Simulation summary

[PBE0] tungsten disulphide in #194, substitutional bismuth on the sulfur site, 1 out of 16 (remark: doubtful): total magnetic moment per cell = 0.500 μB, highest spin magnetic moment among all atomic sites = 0.057 μB
[PBE0@PBE] 2H-WTe2 in P63/mmc, neutral Te vacancy, under +2.4% of biaxial strain in the (0001) plane, 24-atom cell: calculated largest Eg near the Fermi energy = 1.403 eV, calculated energy gap between occupied and unoccupied states = 1.403 eV; vs expt.: WTe2 (1T', 6-layer polytype): band gap = 0.06 eV (quantum spin Hall monolayer on bilayer graphene/6H-SiC, ARPES)
[PET-OMAD-S (machine-learned potential)] WMoSi4 in P4/mmm, (110) surface, 6.8 Å film: surface energy σ = 2.25 J m-2
[DFT (PBEsol)] Ti2GaAl in Pmmm, Cd substituting for Al, 25% Cd: electronic density of states near the Fermi level (within about 0.4 eV) = 0.840 states/eV per atom
[DFT (PBE)] cobalt in #225: a = 3.518 Å, volumetric mass density = 8.990 g/cm^3, average nearest-neighbor distance = 2.488 Å, minimum atomic pair distance r_min = 2.488 Å; vs expt.: a = 3.561 Å (cubic), density = 8.8 g/cm³ (fcc, 298 K)
[SevenNet-0 (machine-learned potential)] NiCuAl2 in #123 (remark: doubtful: it relaxed to a cell whose proportions differ from the given one's by over 8%): heat of formation = -0.45 eV atom⁻¹
[PBE0] CuAgBr2 in P-4m2: calculated band gap = 2.70 eV
[DFT (PBE)] Y2AlSi2 in Immm, (100) surface, 8.2 Å film: average nearest-neighbor distance = 2.677 Å, distance between the top and bottom atomic planes of the slab = 6.307 Å, minimum atomic pair distance r_min = 2.434 Å